Relaxed structures from a DFT study of these cases:
- an O vacancy with added H near the interface of monoclinic HfO2(001) on amorphous SiO2
- an O vacancy near the interface of monoclinic HfO2(001) on amorphous SiO2

They can include metastable forms and reference structures, such as a clean host or a free molecule. Learned potentials proposed many of the starting structures, and made any amorphous part.

A periodic cell (HHf50O177Si39, net moment 1 μB), relaxed in HSE06:
267
Lattice="11.4649 0 0 0.1224 11.5557 0 0 0 26.6217" pbc="T T T"
O 10.51 1.831 0.102
O 0.533 4.083 0.052
O 2.893 8.649 0.097
O 7.955 8.834 0.093
O 3.468 11.33 0.089
O 1.198 6.738 0.223
O 6.183 4.157 0.305
O 2.801 2.306 0.514
O 9.648 5.305 0.512
O 0.605 9.316 0.522
O 7.471 0.259 0.626
Hf 5.705 11.408 0.676
O 5.47 7.023 0.758
Hf 3.561 6.789 0.957
Hf 10.014 9.021 0.971
Hf 0.8 2.242 1.215
Hf 7.781 4.494 1.247
Hf 9.142 0.794 1.406
Hf 4.752 3.2 1.388
Hf 0.147 5.593 1.583
Hf 2.43 10.111 1.553
Hf 6.842 7.996 1.668
O 1.216 0.325 1.772
O 8.331 2.691 1.808
O 3.643 4.908 1.757
O 5.878 9.737 1.884
O 10.648 7.36 1.999
O 5.498 1.46 2.364
O 10.152 10.7 2.4
O 0.935 3.786 2.537
O 7.769 6.177 2.458
O 3.311 8.37 2.569
O 10.844 1.759 2.731
O 8.638 8.68 2.711
O 6.328 4.03 2.823
O 1.706 6.283 2.813
O 3.887 10.977 2.775
O 3.578 2.867 3.227
O 10.355 5.132 3.228
O 8.175 0.572 3.291
O 1.28 9.756 3.273
O 5.916 7.595 3.486
Hf 0.244 0.017 3.647
Hf 7.177 2.306 3.686
Hf 2.654 4.633 3.687
Hf 9.522 6.985 3.705
Hf 4.867 9.363 3.741
Hf 4.007 1.067 4.026
Hf 10.889 3.366 4.149
Hf 1.801 7.946 4.127
Hf 8.695 10.309 4.096
Hf 6.347 5.703 4.169
O 1.97 0.813 4.397
O 8.885 3.074 4.486
O 4.352 5.408 4.473
O 6.684 10.046 4.454
O 11.257 7.585 4.553
O 5.9 1.331 5.038
O 10.578 10.571 5.041
O 1.341 3.658 5.091
O 8.248 5.949 5.108
O 3.679 8.27 5.156
O 11.185 1.484 5.32
O 4.412 10.74 5.341
O 6.637 3.798 5.383
O 2.104 6.101 5.401
O 8.985 8.402 5.362
O 3.636 2.063 5.899
O 1.402 8.986 5.918
O 8.318 11.289 5.931
O 10.535 4.39 5.955
O 5.991 6.615 6.04
Hf 1.631 1.764 6.264
Hf 8.517 4.075 6.336
Hf 10.887 8.652 6.33
Hf 6.318 10.977 6.289
Hf 3.966 6.385 6.366
Hf 9.939 0.438 6.7
Hf 5.357 2.771 6.714
Hf 3.144 9.678 6.738
Hf 0.81 5.098 6.772
Hf 7.734 7.367 6.782
O 2.17 11.466 7.018
O 8.959 2.227 7.072
O 4.412 4.557 7.129
O 6.749 9.141 7.1
O 11.35 6.888 7.212
O 10.925 10.303 7.638
O 6.254 1.066 7.662
O 1.699 3.382 7.694
O 8.609 5.679 7.749
O 4.039 7.985 7.761
O 0.147 1.322 7.918
O 4.832 10.545 7.927
O 7.062 3.647 7.996
O 2.494 5.946 8.024
O 9.388 8.225 8.025
O 8.887 0.116 8.53
O 4.343 2.462 8.543
O 2.06 9.341 8.512
O 11.23 4.763 8.597
O 6.698 7.054 8.671
Hf 7.959 1.903 8.89
Hf 5.701 8.826 8.933
Hf 1.138 11.154 8.851
Hf 3.383 4.243 8.959
Hf 10.274 6.546 9.051
Hf 4.787 0.624 9.28
Hf 0.231 2.94 9.328
Hf 7.15 5.231 9.431
Hf 2.52 7.579 9.449
Hf 9.408 9.852 9.36
O 2.779 0.314 9.619
O 9.685 2.599 9.697
O 7.423 9.556 9.733
O 5.138 4.918 9.866
O 0.563 7.138 9.914
O 11.293 10.192 10.184
O 6.669 0.867 10.277
O 2.1 3.213 10.281
O 9.006 5.443 10.361
O 4.461 7.767 10.389
O 0.536 1.039 10.514
O 5.168 10.257 10.517
O 7.383 3.328 10.568
O 2.878 5.638 10.622
O 9.738 7.955 10.727
O 4.421 1.629 11.081
O 2.127 8.842 11.108
O 11.335 3.922 11.202
O 8.99 10.97 11.157
Hf 2.41 1.27 11.452
Hf 9.309 3.63 11.526
O 6.757 6.14 11.497
Hf 4.757 5.966 11.61
Hf 7.086 10.44 11.623
Hf 0.143 8.258 11.728
Hf 6.246 2.185 11.843
Hf 10.805 11.545 11.766
Hf 3.855 9.512 11.894
Hf 1.608 4.619 12.019
O 2.949 11.173 12.31
Hf 8.451 7.02 12.373
O 7.551 8.753 12.388
O 5.144 3.852 12.555
O 1.499 6.862 12.573
O 11.024 9.845 12.693
O 2.623 2.912 12.804
O 7.184 0.584 12.979
O 7.994 2.833 13.002
O 9.382 4.966 13.032
O 4.027 7.747 12.982
O 5.419 10.5 13.097
O 0.52 0.681 13.231
O 10.514 7.08 13.198
O 3.361 5.411 13.251
Si 4.061 3.112 13.547
O 4.85 1.612 13.621
O 0.498 4.766 13.63
Si 2.763 6.894 13.578
H 9.595 0.87 13.754
Si 8.27 1.477 13.854
Si 10.612 5.57 13.918
Si 5.019 0.051 14.25
O 8.021 6.863 14.332
O 1.556 9.808 14.273
Si 0.725 11.241 14.493
O 3.826 11.133 15.006
O 3.84 3.494 15.057
O 2.345 7.406 15.055
O 10.735 10.904 15.157
O 7.994 1.751 15.431
O 6.052 0.189 15.476
O 10.42 5.345 15.513
Si 1.63 8.783 15.539
O 8.983 8.952 15.593
O 1.416 0.379 15.739
Si 8.163 7.552 15.763
O 0.11 8.572 16.015
Si 10.343 9.639 16.083
Si 2.848 11.145 16.272
Si 6.719 1.356 16.367
O 6.71 7.838 16.39
Si 4.444 3.567 16.538
O 5.794 2.67 16.591
O 2.483 9.6 16.657
O 4.662 5.137 16.806
O 8.889 6.699 16.963
Si 10.182 5.743 17.06
O 3.377 0.35 17.524
O 3.313 2.999 17.531
O 11.475 6.532 17.622
O 4.512 7.692 17.646
O 10.164 10.151 17.587
O 7.081 0.747 17.812
Si 6.027 8.278 17.768
Si 4.102 6.149 17.942
O 6.25 9.86 17.899
O 2.519 6.021 18.1
O 9.985 4.543 18.173
Si 2.98 1.672 18.375
O 1.417 1.601 18.731
Si 1.101 6.332 18.784
Si 6.941 11.019 18.786
Si 9.977 10.501 19.134
O 6.609 7.636 19.151
O 4.859 5.668 19.284
O 8.381 10.62 19.426
O 10.642 0.309 19.459
O 3.927 1.704 19.666
Si 10.659 4.302 19.659
O 0.607 5.096 19.698
O 1.228 7.664 19.665
Si 0.291 1.391 19.874
O 5.856 11.304 19.943
O 10.944 2.765 20.014
Si 6.076 6.403 20.042
O 10.664 9.341 20.034
O 7.301 5.4 20.292
Si 0.662 8.867 20.548
O 1.754 10.075 20.484
Si 4.743 0.77 20.694
O 9.733 4.841 20.87
O 1.077 0.94 21.235
O 5.761 1.718 21.498
Si 8.275 4.986 21.511
O 5.448 6.825 21.484
O 3.593 0 21.566
Si 2.126 11.201 21.604
O 5.205 4.203 22.007
O 7.719 3.563 22.115
O 0.532 8.416 22.099
Si 6.216 2.989 22.359
Si 5.025 5.711 22.578
O 8.261 6.171 22.64
O 1.682 10.572 23.047
O 3.536 5.838 23.123
Si 0.727 9.293 23.438
O 6.061 2.456 23.888
O 5.998 5.859 23.859
Si 7.403 6.612 23.96
O 10.757 9.775 23.973
O 7.144 8.178 24.228
O 10.163 0.682 24.326
O 11.233 2.981 24.418
O 1.727 4.643 24.371
O 8.28 10.431 24.499
O 3.541 1.436 24.59
Si 3.227 5.167 24.572
O 1.339 8.385 24.617
O 10.739 5.506 24.753
Si 9.811 10.761 24.806
Si 4.82 2.429 24.899
O 4.166 3.892 24.933
Si 0.341 4.349 25.064
Si 11.108 1.606 25.206
O 8.177 6.035 25.263
Si 7.285 9.413 25.284
O 1.147 1.087 25.678
O 3.45 6.208 25.725
O 5.955 10.192 25.716
Si 9.705 6.217 25.763
Si 2.782 1.102 25.983
O 10.165 7.719 26.012
Si 1.394 8.217 26.212
O 5.228 1.83 26.368
O 9.98 10.765 26.422

A periodic cell (HHf50O177Si39, charge -1), relaxed in HSE06:
267
Lattice="11.4649 0 0 0.1224 11.5557 0 0 0 26.6217" pbc="T T T"
O 10.503 1.838 0.107
O 0.527 4.095 0.059
O 2.878 8.662 0.103
O 7.941 8.842 0.102
O 3.461 11.34 0.097
O 1.183 6.751 0.221
O 6.165 4.171 0.309
O 2.783 2.316 0.516
O 9.637 5.314 0.522
O 0.59 9.325 0.528
O 7.462 0.266 0.626
Hf 5.694 11.42 0.688
O 5.446 7.038 0.768
Hf 3.538 6.8 0.968
Hf 9.996 9.033 0.982
Hf 0.786 2.251 1.23
Hf 7.761 4.506 1.256
Hf 9.126 0.809 1.418
Hf 4.736 3.213 1.402
Hf 0.131 5.605 1.596
Hf 2.412 10.12 1.567
Hf 6.818 8.009 1.683
O 1.202 0.337 1.782
O 8.313 2.701 1.807
O 3.621 4.917 1.759
O 5.855 9.751 1.888
O 10.628 7.372 2.003
O 5.476 1.465 2.364
O 10.131 10.709 2.4
O 0.913 3.795 2.545
O 7.745 6.188 2.461
O 3.289 8.378 2.575
O 10.824 1.765 2.737
O 8.617 8.69 2.718
O 6.305 4.037 2.825
O 1.687 6.293 2.817
O 3.862 10.985 2.788
O 3.555 2.877 3.232
O 10.336 5.144 3.23
O 8.155 0.584 3.293
O 1.256 9.766 3.278
O 5.894 7.608 3.495
Hf 0.22 0.027 3.664
Hf 7.152 2.316 3.698
Hf 2.627 4.642 3.704
Hf 9.499 6.996 3.719
Hf 4.841 9.375 3.76
Hf 3.977 1.076 4.044
Hf 1.776 7.956 4.146
Hf 8.667 10.32 4.113
Hf 10.865 3.376 4.163
Hf 6.321 5.713 4.183
O 1.942 0.816 4.411
O 8.859 3.084 4.484
O 4.327 5.418 4.475
O 6.655 10.062 4.456
O 11.231 7.595 4.56
O 5.871 1.345 5.038
O 10.552 10.585 5.049
O 1.317 3.67 5.1
O 8.223 5.963 5.111
O 3.651 8.286 5.164
O 11.16 1.498 5.332
O 6.61 3.808 5.381
O 2.079 6.113 5.404
O 8.96 8.415 5.368
O 4.384 10.755 5.353
O 3.603 2.069 5.906
O 10.503 4.407 5.946
O 1.37 8.999 5.926
O 8.287 11.3 5.934
O 5.962 6.618 6.045
Hf 1.599 1.761 6.295
Hf 8.486 4.085 6.346
Hf 6.285 10.988 6.309
Hf 3.935 6.393 6.382
Hf 10.855 8.659 6.352
Hf 9.907 0.45 6.723
Hf 5.325 2.782 6.727
Hf 0.778 5.101 6.787
Hf 7.706 7.375 6.802
Hf 3.106 9.696 6.766
O 2.134 11.477 7.045
O 8.93 2.242 7.072
O 4.374 4.564 7.133
O 6.71 9.146 7.092
O 11.327 6.896 7.215
O 6.214 1.077 7.66
O 1.663 3.381 7.708
O 10.89 10.308 7.657
O 8.576 5.68 7.754
O 4 7.989 7.765
O 0.108 1.322 7.939
O 4.796 10.552 7.936
O 7.022 3.655 7.988
O 2.458 5.945 8.029
O 9.362 8.225 8.031
O 8.848 0.127 8.524
O 4.301 2.469 8.545
O 2.023 9.349 8.527
O 11.175 4.757 8.57
O 6.661 7.057 8.666
Hf 7.913 1.914 8.897
Hf 5.67 8.832 8.94
Hf 1.076 11.156 8.914
Hf 3.342 4.244 8.976
Hf 10.246 6.552 9.07
Hf 4.729 0.64 9.314
Hf 0.195 2.946 9.358
Hf 7.111 5.231 9.446
Hf 9.394 9.872 9.388
Hf 2.483 7.585 9.465
O 2.722 0.312 9.649
O 9.644 2.591 9.709
O 7.395 9.547 9.714
O 5.096 4.924 9.863
O 0.529 7.146 9.915
O 11.258 10.171 10.232
O 6.63 0.884 10.26
O 2.066 3.206 10.302
O 8.958 5.488 10.376
O 4.434 7.768 10.39
O 5.14 10.257 10.514
O 0.471 1.036 10.556
O 7.345 3.349 10.553
O 2.841 5.643 10.628
O 9.709 7.973 10.736
O 4.374 1.614 11.101
O 11.303 4.061 11.135
O 2.101 8.832 11.118
O 8.942 10.993 11.127
Hf 2.341 1.242 11.509
Hf 9.282 3.63 11.528
O 6.713 6.134 11.504
Hf 4.723 5.951 11.625
Hf 7.044 10.427 11.615
Hf 0.109 8.303 11.738
Hf 10.566 0.061 11.936
Hf 6.245 2.161 11.876
Hf 3.847 9.489 11.899
Hf 1.571 4.623 12.023
H 10.242 2.056 12.087
O 2.957 11.146 12.318
Hf 8.432 7.014 12.355
O 7.526 8.737 12.374
O 5.126 3.838 12.562
O 1.461 6.876 12.598
O 2.592 2.909 12.825
O 11.003 9.857 12.755
O 8.051 2.651 12.885
O 7.046 0.517 12.95
O 4.015 7.714 12.977
O 9.304 4.953 13.051
O 5.382 10.407 13.11
O 0.62 0.684 13.247
O 10.479 7.056 13.175
O 3.321 5.4 13.255
Si 4.045 3.083 13.544
O 4.81 1.58 13.626
O 0.441 4.74 13.621
Si 2.738 6.887 13.581
Si 8.498 1.198 13.667
Si 10.559 5.552 13.906
Si 5.066 0.016 14.23
O 8.039 6.884 14.341
O 1.598 9.821 14.295
Si 0.798 11.27 14.527
O 3.896 11.089 15.043
O 3.885 3.508 15.053
O 2.36 7.404 15.068
O 10.817 10.953 15.212
O 8.148 1.593 15.276
O 6.096 0.157 15.454
O 10.389 5.329 15.509
Si 1.65 8.784 15.547
O 9.008 9.004 15.556
O 1.508 0.399 15.765
Si 8.21 7.594 15.754
O 0.121 8.567 15.997
Si 10.377 9.66 16.067
Si 6.873 1.331 16.235
Si 2.914 11.123 16.298
O 5.962 2.683 16.449
O 6.762 7.851 16.407
Si 4.589 3.546 16.489
O 2.495 9.587 16.683
O 4.762 5.121 16.803
Si 10.217 5.765 17.049
O 8.971 6.782 16.969
O 3.495 2.953 17.512
O 3.425 0.304 17.58
O 0.103 6.488 17.567
O 10.189 10.114 17.59
O 7.173 0.754 17.727
O 4.569 7.676 17.656
Si 6.077 8.287 17.781
Si 4.176 6.123 17.933
O 6.302 9.868 17.912
O 2.592 5.992 18.122
O 9.994 4.594 18.196
Si 3.063 1.671 18.369
O 1.488 1.678 18.695
Si 7.008 11.065 18.736
Si 1.158 6.321 18.764
Si 10.027 10.524 19.118
O 6.651 7.646 19.171
O 4.927 5.647 19.282
O 10.729 0.324 19.395
O 8.437 10.679 19.419
O 1.245 7.669 19.633
O 3.951 1.724 19.702
Si 10.687 4.319 19.664
O 0.634 5.114 19.704
Si 0.36 1.418 19.826
O 5.924 11.372 19.895
O 10.986 2.776 19.991
O 10.704 9.377 20.047
Si 6.119 6.405 20.05
O 7.347 5.41 20.315
Si 0.7 8.871 20.532
O 1.81 10.062 20.468
Si 4.793 0.778 20.691
O 9.77 4.827 20.903
O 1.147 0.944 21.183
O 5.797 1.712 21.532
Si 8.31 4.989 21.538
O 5.466 6.821 21.484
Si 2.177 11.199 21.577
O 3.774 11.529 21.552
O 5.217 4.2 22.008
O 7.737 3.575 22.146
O 0.57 8.422 22.087
Si 6.233 2.995 22.381
Si 5.033 5.709 22.576
O 8.285 6.179 22.664
O 1.705 10.586 23.022
O 3.543 5.843 23.119
Si 0.744 9.312 23.422
O 6.061 2.477 23.913
O 6.006 5.855 23.857
O 10.769 9.802 23.943
Si 7.404 6.618 23.971
O 7.132 8.182 24.237
O 10.152 0.696 24.33
O 11.238 2.988 24.426
O 1.715 4.673 24.371
O 8.285 10.423 24.493
O 3.535 1.447 24.598
Si 3.219 5.186 24.574
O 1.335 8.412 24.619
O 10.723 5.509 24.761
Si 9.814 10.765 24.799
Si 4.811 2.444 24.912
O 4.15 3.904 24.934
Si 0.335 4.362 25.073
Si 11.102 1.612 25.213
O 8.165 6.042 25.281
Si 7.28 9.422 25.291
O 1.139 1.082 25.675
O 3.443 6.228 25.724
O 5.953 10.209 25.714
Si 9.695 6.226 25.775
Si 2.771 1.109 25.991
O 10.152 7.731 26.011
Si 1.38 8.232 26.215
O 5.214 1.845 26.38
O 9.979 10.764 26.413

A periodic cell (Hf50O178Si39), relaxed in r2SCAN:
267
Lattice="11.4649 0 0 0.1224 11.5557 0 0 0 26.6217" pbc="T T T"
O 0.517 4.069 0.01
O 10.458 1.826 0.066
O 2.843 8.634 0.059
O 7.901 8.846 0.101
O 3.419 11.307 0.066
O 1.14 6.712 0.172
O 6.079 4.153 0.271
O 2.735 2.279 0.479
O 9.618 5.258 0.526
O 0.546 9.288 0.484
O 7.416 0.252 0.581
O 5.418 7.001 0.73
Hf 5.641 11.401 0.654
Hf 3.505 6.765 0.907
Hf 9.951 9.006 0.952
Hf 0.738 2.217 1.193
Hf 7.695 4.485 1.2
Hf 9.079 0.786 1.374
Hf 4.666 3.178 1.36
Hf 2.363 10.084 1.523
Hf 0.086 5.566 1.553
O 1.145 0.302 1.749
O 3.548 4.883 1.711
Hf 6.773 7.988 1.657
O 8.257 2.684 1.776
O 5.795 9.725 1.856
O 10.575 7.336 1.967
O 5.417 1.431 2.335
O 7.695 6.154 2.424
O 10.075 10.68 2.366
O 0.855 3.757 2.511
O 3.239 8.339 2.528
O 10.763 1.729 2.716
O 8.563 8.66 2.708
O 6.241 4.008 2.792
O 1.622 6.263 2.783
O 3.793 10.951 2.77
O 3.482 2.837 3.207
O 10.283 5.106 3.217
O 1.19 9.724 3.237
O 8.085 0.549 3.252
O 5.843 7.575 3.475
Hf 0.278 11.539 3.631
Hf 7.074 2.278 3.663
Hf 2.552 4.607 3.663
Hf 9.438 6.956 3.685
Hf 4.778 9.339 3.729
Hf 3.905 1.04 4.013
Hf 10.791 3.337 4.13
Hf 6.264 5.674 4.139
Hf 1.716 7.919 4.09
Hf 8.605 10.297 4.077
O 1.871 0.762 4.397
O 4.261 5.38 4.425
O 6.591 10.04 4.43
O 8.788 3.001 4.49
O 11.162 7.572 4.52
O 5.799 1.303 5.021
O 10.482 10.55 5.024
O 1.246 3.617 5.071
O 8.16 5.916 5.078
O 3.574 8.245 5.113
O 11.087 1.463 5.339
O 4.309 10.719 5.338
O 6.532 3.76 5.366
O 1.989 6.052 5.357
O 8.886 8.381 5.365
O 3.523 2.014 5.892
O 10.419 4.342 5.931
O 1.289 8.962 5.888
O 8.212 11.303 5.914
O 5.89 6.557 6.025
Hf 1.527 1.715 6.285
Hf 8.406 4.034 6.325
Hf 3.857 6.297 6.33
Hf 10.787 8.59 6.317
Hf 6.208 10.958 6.285
Hf 9.833 0.429 6.693
Hf 5.235 2.735 6.714
Hf 0.711 5.01 6.745
Hf 3.025 9.656 6.708
Hf 7.616 7.338 6.757
O 6.611 9.107 7.04
O 4.274 4.484 7.092
O 11.184 6.782 7.137
O 2.064 11.45 7.065
O 8.92 2.252 7.176
O 10.784 10.267 7.629
O 6.143 1.024 7.681
O 1.535 3.297 7.698
O 8.472 5.63 7.725
O 3.918 7.931 7.688
O 2.345 5.869 7.942
O 4.697 10.507 7.945
O 11.46 1.23 7.992
O 6.918 3.599 7.989
O 9.282 8.165 8.052
O 1.914 9.306 8.446
O 8.74 0.103 8.507
O 4.198 2.39 8.556
O 11.055 4.653 8.604
O 6.607 7.054 8.649
Hf 7.79 1.889 8.931
Hf 5.559 8.784 8.906
Hf 1.011 11.083 8.919
Hf 3.218 4.149 9.03
Hf 10.128 6.439 9.001
Hf 4.633 0.573 9.326
Hf 2.408 7.498 9.272
Hf 9.323 9.877 9.254
Hf 0.038 2.818 9.38
Hf 6.944 5.195 9.404
O 7.343 9.497 9.609
O 2.645 0.179 9.72
O 4.954 5.04 9.667
O 0.359 7.225 9.711
O 9.504 2.386 9.991
O 11.157 9.998 10.213
O 6.556 0.82 10.302
O 1.877 3.01 10.263
O 8.859 5.325 10.329
O 4.272 7.77 10.285
O 2.468 5.819 10.512
O 0.354 0.852 10.637
O 7.168 3.317 10.57
O 5.09 10.168 10.571
O 9.591 7.713 10.992
O 1.988 8.839 10.995
O 4.261 1.602 11.103
O 8.91 10.857 11.093
O 11.165 3.827 11.262
Hf 7.009 10.397 11.432
Hf 9.134 3.729 11.525
Hf 4.433 5.761 11.532
O 6.601 6.032 11.474
Hf 0.099 8.221 11.545
Hf 2.286 1.063 11.614
Hf 1.633 4.458 11.804
Hf 3.68 9.193 11.836
Hf 6.014 2.163 11.903
Hf 10.657 11.327 12.011
Hf 8.127 7.02 12.317
O 7.077 8.697 12.353
O 3.23 11.023 12.394
O 5.105 3.934 12.567
O 1.104 6.859 12.658
O 2.518 2.781 12.842
O 10.969 9.604 12.81
O 6.137 0.103 12.899
O 3.622 7.464 12.909
O 7.839 2.61 12.956
O 9.533 5.249 13.016
O 0.73 0.52 13.14
O 3.118 5.18 13.186
O 9.322 0.555 13.44
Si 3.863 3.41 13.553
O 4.761 1.894 13.738
O 10.161 2.955 13.79
O 0.63 4.617 13.821
Si 2.332 6.611 13.78
Si 8.887 1.948 14.059
Si 10.461 4.518 14.154
Si 5.329 0.464 14.269
O 8.248 7.078 14.309
O 1.742 9.796 14.307
Si 1.072 11.287 14.526
O 1.25 5.59 14.758
O 4.419 10.991 14.944
O 3.799 3.681 15.123
O 2.536 7.473 15.187
O 6.396 0.67 15.434
O 11.163 11.073 15.368
O 1.997 0.526 15.486
O 9.348 9.08 15.544
O 8.404 2.137 15.607
Si 1.896 8.864 15.645
O 10.282 4.738 15.721
Si 8.509 7.7 15.758
Si 3.338 11.23 16.149
Si 10.638 9.78 16.201
O 0.419 8.731 16.289
Si 7.011 1.787 16.404
O 6.041 3.091 16.498
Si 4.581 3.832 16.508
O 7.103 7.93 16.51
O 2.839 9.763 16.635
O 4.706 5.426 16.703
O 9.327 6.79 16.842
Si 10.379 5.604 17.096
O 3.779 0.569 17.369
O 0.381 6.213 17.385
O 3.611 3.2 17.633
O 4.817 7.927 17.667
O 10.213 10.245 17.669
Si 6.351 8.468 17.819
O 6.602 10.061 17.808
O 7.172 1.092 17.858
Si 4.342 6.396 17.942
Si 3.244 1.791 18.319
O 2.793 6.336 18.341
O 10.063 4.682 18.414
O 1.662 1.653 18.608
Si 1.244 6.449 18.73
Si 7.099 11.283 18.748
O 5.233 5.791 19.151
Si 10.093 10.77 19.175
O 10.836 0.558 19.326
O 6.848 7.863 19.264
O 0.983 7.897 19.38
O 8.52 11.003 19.476
O 4.041 1.751 19.706
Si 0.563 1.523 19.803
Si 10.859 4.449 19.837
O 0.744 5.351 19.812
O 5.934 11.362 19.86
O 11.326 2.936 20.071
Si 6.32 6.548 20.064
O 10.709 9.68 20.196
O 7.558 5.568 20.364
O 1.901 10.091 20.443
Si 0.686 9 20.493
Si 4.862 0.793 20.703
O 9.918 4.836 21.099
O 1.296 0.984 21.158
O 5.912 1.709 21.508
O 5.535 6.847 21.467
Si 8.416 5.04 21.631
Si 2.266 11.209 21.578
O 3.865 11.539 21.581
O 5.246 4.202 21.901
O 0.618 8.432 22.015
O 7.77 3.625 22.164
Si 6.267 3.023 22.357
Si 5.049 5.698 22.507
O 8.341 6.192 22.79
O 3.548 5.826 23.034
O 1.734 10.585 23.002
Si 0.756 9.305 23.375
O 5.989 5.778 23.825
O 6.027 2.514 23.886
O 10.777 9.795 23.896
Si 7.357 6.575 24.038
O 10.1 0.678 24.292
O 1.649 4.752 24.298
O 7.053 8.133 24.279
O 11.251 2.956 24.374
Si 3.18 5.194 24.495
O 8.267 10.364 24.454
O 3.497 1.414 24.553
O 1.314 8.372 24.567
O 10.625 5.449 24.738
Si 9.795 10.733 24.758
Si 4.761 2.436 24.869
O 4.059 3.88 24.879
Si 0.301 4.349 25.025
Si 11.067 1.587 25.169
Si 7.243 9.406 25.279
O 8.064 5.991 25.386
O 1.093 1.025 25.638
O 3.431 6.234 25.651
O 5.914 10.206 25.68
Si 9.636 6.179 25.781
Si 2.726 1.071 25.944
O 10.086 7.693 25.978
Si 1.345 8.197 26.167
O 5.168 1.827 26.338
O 9.95 10.739 26.377
